Formula, Space group, Case, Method, Remark, Result, experiment
lithium iridium selenide LiIrSe2, "R-3m, rhombohedral", "+3% biaxial strain in the (11-20) plane, other dimensions held", GLLB-SC, -, computed band gap 1.43 eV, -
barium palladium arsenide Ba3PdAs4, "Immm, orthorhombic", -, PBEsol, -, mean atomic volume 29.4 A^3/atom, -
ordered In0.5Al0.5P0.25As0.75, "P3m1, trigonal", -, r2SCAN, -, E_form -0.49 eV atom⁻¹, -
ordered In0.25Al0.75P, "P3m1, trigonal", -, r2SCAN, -, lattice parameter a 3.937 Å; length of lattice vector c 12.98 Å; mass density 3.047 g/cm³; average nearest-neighbour interatomic distance 2.392 Å, -
intermetallic YCuGa5, "P4/mmm, tetragonal", -, HSE06, -, compression modulus 75 GPa, -
antiperovskite SnCa3O, -, -, PBEsol, -, E_form -1.71 eV atom⁻¹, -
Sc3Bi2Se, C2/m, -, r2SCAN, -, "near-Fermi-level density of states (DOS, window half-width ≈ 0.4 eV) 0.442 states/eV per atom", -
ordered PbGe0.5Sn0.5, "Pmm2, orthorhombic", -, r2SCAN+rVV10+SOC, -, mean atomic volume 34.6 A^3/atom, -
ZrTiSe3Te, P3m1, -, r2SCAN, doubtful: it includes the strain energy of another functional's geometry, E_form -1.32 eV atom⁻¹, -
diiron phosphide, "I4/mcm, tetragonal", -, PBEsol, -, E_form -0.39 eV atom⁻¹, "Fe2P (P-62m): formation enthalpy = -161 kJ/mol, or -0.556 eV/atom (298 K)"
ordered Ge0.25Si0.75, "P3m1, trigonal", -1.2% biaxial strain in the (0001) plane, WC, -, computed band gap 0.28 eV, -
Al2B3N4P, "Imm2, orthorhombic", -, PBEsol, -, computed minimum direct band gap 0.823 eV, -